{"compound": "ordered Hf₀.₅Zr₀.₅O₂", "space_group": "Pc, monoclinic", "system": "complex of a C dopant on an O site and H in an interstitial position, O site, 2 Hf + 2 Zr neighbours at a mean 2.19 Å, net moment 1 μB at charge -2 and 0 μB at charge -3, metastable form at charge -2", "method": "r2SCAN meta-GGA", "remark": "one charge is never the lowest (negative U); this method missed its lab check", "triple acceptor level (2−/3−) above Ev [eV]": 2.24, "triple acceptor level (2−/3−) below Ec [eV]": 2.23}
{"compound": "the transition state in the aqueous cleavage of the Ti-N bond of Ti(NH2)3-NHTi(NH2)3 (a cluster model of a nitrogen-rich nitride of Ti) by HCl", "system": "3 further explicit waters, etchant at 1 mol/L, its parts already together, direct path with no adduct; at this point: Ti-N breaks", "method": "B3LYP-D4/C-PCM", "interatomic distance r(Ti-N) for the bond to the departing group [angstrom]": 3.266, "absolute value of the imaginary frequency [cm⁻¹]": 118}
{"compound": "amorphous sp²-BN", "system": "reaction B-N + H2S → B-SH + H-N of one molecule with one B-N bond, bond selected as typical, B–N distance 1.46 Å, first shell of 3 N for the attacked B and 3 B for the leaving N, B–N–B angles involving the bond 121°, 129°", "method": "r²SCAN+rVV10", "remark": "the glass is a bond-switching model", "ZPVE contribution to the reactant-complex energy (w.r.t. the infinitely separated molecule and glass) [eV]": 0.07, "zero-point energy (ZPE) contribution to the transition state energy, referenced to the isolated molecule and the empty glass [eV]": 0.01, "change in zero-point energy on reaction (from the free molecule and the empty glass) [eV]": 0.21}
{"compound": "zircon-type hafnium silicate", "system": "Fe dopant on a Hf site, charge -2, spin 2, about D2d symmetry, nucleus: Si with 4 O at 1.60 to 1.64 Å, 2.99 Å from the atom with the most spin, mean of 2 alike", "method": "HSE06 hybrid DFT", "Voronoi atomic spin population ρ [electrons]": 0.000}